## monoclinic Ni3PtPdGeSi3 (space group Pm)
r2SCAN meta-GGA results
average volume per atom: 13 Å³ per atom